First-principles data

Q: What does MS-B86bl give for VPbO2 (R-3m) (+3% uniaxial strain along [1-100], other dimensions held)?
A: The net magnetization is 0.45 Bohr magnetons per atom.

Q: What does DFT (PBEsol) give for LiZrPdIn (No. 216)?
A: The bulk modulus K is 117 GPa.